Calculated properties

Ge(100)-(2×1), with one F on each dimer atom, etch step (*Ge)2(*GeF)GeF + HCl(g) → (*Ge)2GeClF + *GeHF (HCl breaking the Ge-Ge dimer bond), 1.28 nm² cell / transition-state theory on RPBE//r²SCAN+rVV10 (remark: r2SCAN+rVV10 missed its lab check on barriers) / log10 of the rate of crossing the barrier in s⁻¹ (from the gas at 1 Torr, per free site, 25 °C) -16.9 / log10 of the rate of crossing the barrier in s⁻¹ (from the gas at 1 Torr, per free site, 250 °C) -8.2 / log10 of the rate of crossing the barrier in s⁻¹ (from the gas at 1 Torr, per free site, 600 °C) -3.5
α-cristobalite SiO$_{2}$(101) with a single-silanol surface concentration of 4.9 × 10¹⁴ cm⁻², reaction O-Al(iBu)2* + H2O → O-Al(iBu)(OH)* + isobutane (co-reactant's ligand exchange; following O-H* + Al(iBu)3 → O-Al(iBu)2* + isobutane; the grafted Al is bonded to one O and one OH of the surface), simulation box cross-sectional area: 1.63 nm2 / transition-state theory on rev-vdW-DF2//r²SCAN+rVV10 (remark: r2SCAN+rVV10 missed its lab check on barriers) / log10 of the rate of crossing the barrier in s⁻¹ (from the gas at 1 Torr, per free site, 300 °C) 4.5 / log10 of the rate of crossing the barrier in s⁻¹ (from the gas at 1 Torr, per free site, 400 °C) 4.1 / log10 of the rate constant of crossing the barrier in s⁻¹ (from the adsorbed state, 100 °C) 6.5 / log10 of the rate constant of crossing the barrier in s⁻¹ (from the adsorbed state, 200 °C) 7.7 / log10 of the rate constant of crossing the barrier in s⁻¹ (from the adsorbed state, 300 °C) 8.5 / log10 of the rate constant of crossing the barrier in s⁻¹ (from the adsorbed state, 400 °C) 9.0